Simulation summary

According to r2SCAN, an O atom (bonded to 3 Ga; 3.03 Å from the defect) at an O vacancy holding one H (charge -1; as H on metal; the missing O was bonded to 3 Ga; nearest metals Ga at 1.5 Å, Ga at 1.5 Å, Ga at 1.8 Å, Ga at 3.3 Å and Ga at 3.5 Å) in gallium zinc oxide (amorphous, 5 Ga per 1 Zn) (remark: such values missed their lab check; a learned potential made the glass; metals trap two of the electrons) has a ¹⁷O C_Q of 3.80 MHz and a η (EFG) of 0.20. According to HSE06 on r2SCAN geometries, an O atom (bonded to 1 Ga and 2 Zn; 3.81 Å from the defect) at an O vacancy holding one H (charge +1; as H on metal; the missing O was bonded to 2 Ga and 2 Zn; nearest metals Zn at 1.8 Å, Ga at 1.9 Å, Ga at 2.4 Å, Zn at 2.4 Å and Ga at 3.5 Å) in amorphous In-Ga-Zn oxide (In:Ga:Zn = 1:3:6) (remark: such values missed their lab check; a learned potential made the glass) has a ¹⁷O C_Q of 4.70 MHz. At the HSE06 on r2SCAN geometries level, an O atom (bonded to 1 Ga and 2 Zn; 3.75 Å from the defect) at interstitial H (charge +1; as a hydroxyl; nearest metals Ga at 2.4 Å, Zn at 2.6 Å, Ga at 2.7 Å, Ga at 2.9 Å and Zn at 3.0 Å) in amorphous 1:3:2 indium-gallium-zinc oxide (remark: such values missed their lab check; a learned potential made the glass) shows a ¹⁷O C_Q of 4.38 MHz. According to LAK on r2SCAN geometries, an O atom (bonded to 2 In and 1 Ga; 3.04 Å from the defect) at an O vacancy (charge 0; the missing O was bonded to 3 In and 1 Ga; nearest metals Ga at 1.5 Å, In at 2.0 Å, In at 2.4 Å, In at 2.5 Å and Ga at 3.5 Å) in indium gallium oxide (amorphous, 1 In per 1 Ga) (remark: such values missed their lab check; a learned potential made the glass) has a ¹⁷O C_Q of 4.26 MHz. At the LAK on r2SCAN geometries level, an O atom (bonded to 4 Zn; 3.86 Å from the defect) at interstitial H (charge -1; as a hydroxyl; nearest metals Ga at 2.4 Å, Ga at 2.6 Å, Zn at 2.6 Å, Zn at 2.8 Å and Zn at 3.0 Å) in gallium zinc oxide (amorphous, 1 Ga per 2 Zn) (remark: such values missed their lab check; a learned potential made the glass; metals trap two of the electrons, and in HSE06 such forms are almost never as stable as charge +1) shows a ¹⁷O C_Q of 1.24 MHz. According to LAK on r2SCAN geometries, an O atom (bonded to 1 In and 2 Ga; 2.64 Å from the defect) at an O vacancy (charge +2; the missing O was bonded to 3 In and 1 Ga; nearest metals In at 2.0 Å, In at 2.0 Å, Ga at 2.2 Å, In at 2.6 Å and Ga at 3.7 Å) in amorphous In-Ga oxide (In:Ga = 3:1) (remark: such values missed their lab check; a learned potential made the glass) has a ¹⁷O C_Q of 4.82 MHz. According to r2SCAN, an O atom (bonded to 3 Ga; 3.65 Å from the defect) at an O vacancy (charge +2; the missing O was bonded to 2 Ga and 1 Zn; nearest metals Ga at 1.6 Å, Ga at 2.4 Å, Zn at 2.7 Å, Ga at 3.0 Å and Ga at 3.5 Å) in amorphous In-Ga-Zn oxide (In:Ga:Zn = 1:4:1) (remark: such values missed their lab check; a learned potential made the glass; includes a lasting rearrangement of the glass) has a ¹⁷O C_Q of 5.51 MHz and a η (EFG) of 0.11. According to LAK on r2SCAN geometries, an O atom (bonded to 1 In, 2 Ga and 1 Zn; 2.75 Å from the defect) at an O vacancy (charge 0; the missing O was bonded to 1 In and 2 Ga; nearest metals Ga at 1.4 Å, Ga at 1.5 Å, In at 3.3 Å, In at 3.4 Å and Ga at 3.5 Å) in amorphous 1:2:1 indium-gallium-zinc oxide (remark: such values missed their lab check; a learned potential made the glass; includes a lasting rearrangement of the glass) has a ¹⁷O C_Q of 2.96 MHz.